Simulation summary

GGA-PBE predicts that the ordered Cd0.5Zn0.5S (11-20) surface [R3m] (4.0 Å film) has an average nearest-neighbor distance of 2.325 Å, a slab thickness between the outermost nuclei of 2.539 Å and a smallest interatomic separation of 2.268 Å.

GGA-PBE gives the (110) surface of Hf3CN2 [I4/mmm] (6.9 Å film) an average nearest-neighbor distance of 2.225 Å, a slab thickness between the outermost nuclei of 4.770 Å and a smallest interatomic separation of 2.154 Å.

GGA-PBE predicts that the (11-20) facet of LiInTe2 (lithium indium ditelluride) [P3m1] (9.2 Å film) has an average nearest-neighbor distance of 2.731 Å, a slab thickness between the outermost nuclei of 7.802 Å and a smallest interatomic separation of 2.653 Å.

GGA-PBEsol predicts that the (111) facet of Ta (tantalum metal) [Im-3m] (10.4 Å film) has an average nearest-neighbor distance of 2.721 Å, a slab thickness between the outermost nuclei of 8.872 Å and a smallest interatomic separation of 2.609 Å.

GGA-PBEsol gives the Nb2VSi6 (001) surface [C222] (6.5 Å film) an average nearest-neighbor distance of 2.527 Å, a slab thickness between the outermost nuclei of 4.302 Å and a smallest interatomic separation of 2.518 Å.

GGA-PBE gives the ordered AlP0.5As0.5 (11-20) surface [R3m] (6.0 Å film) an average nearest-neighbor distance of 2.382 Å, a slab thickness between the outermost nuclei of 4.523 Å and a smallest interatomic separation of 2.333 Å.

GGA-PBEsol gives a (110) film of AlSb (about 13 Å thick, with N for the outermost Sb) an average nearest-neighbor distance of 2.332 Å, a height difference Δz between the highest and lowest atoms of 8.972 Å and a minimum distance d_min from a substitution site to any atom in the rest of the slab of 1.844 Å.

DFT-LDA gives the FeCoNi (010) surface [Imm2] (8.7 Å film) an average nearest-neighbor distance of 2.397 Å, a slab thickness between the outermost nuclei of 6.917 Å and a smallest interatomic separation of 2.386 Å.

GGA-PBEsol predicts that the GaAl2As3 (100) surface [I-4m2] (4.0 Å film) has an average nearest-neighbor distance of 2.404 Å, a slab thickness between the outermost nuclei of 2.925 Å and a smallest interatomic separation of 2.397 Å.

GGA-PBEsol gives the (11-20) surface of GeSnPCl [R3m] (3.9 Å film) an average nearest-neighbor distance of 2.531 Å, a slab thickness between the outermost nuclei of 2.497 Å and a smallest interatomic separation of 2.428 Å.

GGA-PBEsol predicts that the LaSO (110) surface [Cmce] (10.7 Å film) has an average nearest-neighbor distance of 2.209 Å, a slab thickness between the outermost nuclei of 9.674 Å and a smallest interatomic separation of 2.100 Å.

r2SCAN meta-GGA predicts that the (100) surface of CaZnBiF [P4/nmm] (6.3 Å film) has an average nearest-neighbor distance of 2.463 Å, a slab thickness between the outermost nuclei of 5.139 Å and a smallest interatomic separation of 2.188 Å.

PBE+D3(BJ) predicts that a two-dimensional (2D) nanosheet of NbWS2Se2 [Cm] (1 layer) has an average nearest-neighbor distance of 2.464 Å, a height difference Δz between the highest and lowest atoms of 3.283 Å, a lattice constant a of 3.307 Å and a lattice constant b of 5.736 Å.

GGA-PBE gives the (11-20) surface of LiBC [P63/mmc] (4.1 Å film) an average nearest-neighbor distance of 1.687 Å, a slab thickness between the outermost nuclei of 3.695 Å and a smallest interatomic separation of 1.411 Å.

GGA-PBE predicts that the ordered Ga0.5Al0.5Sb (11-20) surface [R3m] (11.0 Å film) has an average nearest-neighbor distance of 2.677 Å, a slab thickness between the outermost nuclei of 9.329 Å and a smallest interatomic separation of 2.655 Å.

GGA-PBE gives the ZrGeTe4 (110) surface [Cmc21] (3.8 Å film) an average nearest-neighbor distance of 2.703 Å, a slab thickness between the outermost nuclei of 4.477 Å and a smallest interatomic separation of 2.625 Å.

PBE+D3(BJ) gives a sheet of BiSbTe3 [R3m] (3 layers) an average nearest-neighbor distance of 3.053 Å, a height difference Δz between the highest and lowest atoms of 27.62 Å and a mean spacing of neighbouring layers of 10.08 Å.

r2SCAN+D3(BJ) predicts that a sheet of Mo2S3Se [P21/m] (2 layers) has an average nearest-neighbor distance of 2.419 Å, a height difference Δz between the highest and lowest atoms of 9.569 Å and a mean spacing of neighbouring layers of 6.209 Å.

PBE+D3(BJ) predicts that a two-dimensional (2D) nanosheet of SbScSe2Te [R3m] (1 layer) has an average nearest-neighbor distance of 2.805 Å, a height difference Δz between the highest and lowest atoms of 6.774 Å and a lattice constant a of 3.990 Å.

GGA-PBEsol predicts that the (101) surface of CuO [P42/mmc] (7.5 Å film) has an average nearest-neighbor distance of 1.867 Å, a slab thickness between the outermost nuclei of 6.108 Å and a smallest interatomic separation of 1.830 Å.

GGA-PBE gives the hexagonal lanthanum(III) oxide (0001) surface [P-3m1] (12.4 Å film) an average nearest-neighbor distance of 2.436 Å, a slab thickness between the outermost nuclei of 10.47 Å and a smallest interatomic separation of 2.356 Å.

GGA-PBE predicts that the (001) facet of LiNiO2 (lithium nickelate) [I41/amd] (4.2 Å film) has an average nearest-neighbor distance of 1.953 Å, a slab thickness between the outermost nuclei of 2.582 Å and a smallest interatomic separation of 1.896 Å.

GGA-PBE predicts that the orthorhombic SrCuO2 (001) surface (6.0 Å film) has an average nearest-neighbor distance of 2.048 Å, a slab thickness between the outermost nuclei of 3.994 Å and a smallest interatomic separation of 1.859 Å.

GGA-PBEsol predicts that a slab cut parallel to the (010) plane of CoTe2 (cobalt ditelluride) (about 9 Å thick, with Se for the outermost Te) has an average nearest-neighbor distance of 2.431 Å, a height difference Δz between the highest and lowest atoms of 7.586 Å and a minimum distance d_min from a substitution site to any atom in the rest of the slab of 2.349 Å.

GGA-PBE predicts that the NiAs-type palladium monoantimonide (10-10) surface (14.3 Å film) has an average nearest-neighbor distance of 2.735 Å, a slab thickness between the outermost nuclei of 12.76 Å and a smallest interatomic separation of 2.710 Å.

GGA-PBE gives the 211 MAX phase Nb2AlC (11-20) surface (4.7 Å film) an average nearest-neighbor distance of 2.280 Å, a slab thickness between the outermost nuclei of 3.012 Å and a smallest interatomic separation of 2.064 Å.

GGA-PBEsol predicts that the (11-20) surface of PtAg3Cu4 [R3m] (5.4 Å film) has an average nearest-neighbor distance of 2.532 Å, a slab thickness between the outermost nuclei of 4.397 Å and a smallest interatomic separation of 2.394 Å.

DFT-LDA gives the (110) surface of Fe2CoNi [P4/mmm] (3.4 Å film) an average nearest-neighbor distance of 2.368 Å, a slab thickness between the outermost nuclei of 1.792 Å and a smallest interatomic separation of 2.331 Å.

GGA-PBE gives the ferroelectric LN (11-20) surface (7.8 Å film) an average nearest-neighbor distance of 1.877 Å, a slab thickness between the outermost nuclei of 8.124 Å and a smallest interatomic separation of 1.764 Å.

GGA-PBE gives a slab cut parallel to the (010) plane of CdHgZnTe3 (about 9 Å thick ({100} on the underlying tetragonal axes), with Se for the outermost Te) an average nearest-neighbor distance of 2.625 Å, a height difference Δz between the highest and lowest atoms of 6.885 Å and a minimum distance d_min from a substitution site to any atom in the rest of the slab of 2.448 Å.

GGA-PBEsol gives a slab cut parallel to the (110) plane of AgSc (about 7 Å thick, with Mg for the outermost Sc) an average nearest-neighbor distance of 2.819 Å, a height difference Δz between the highest and lowest atoms of 4.510 Å and a minimum distance d_min from a substitution site to any atom in the rest of the slab of 2.820 Å.

GGA-PBEsol gives the (0001) facet of SnO2 (stannic oxide) [P3221] (6.3 Å film) an average nearest-neighbor distance of 1.979 Å, a slab thickness between the outermost nuclei of 3.184 Å and a smallest interatomic separation of 1.930 Å.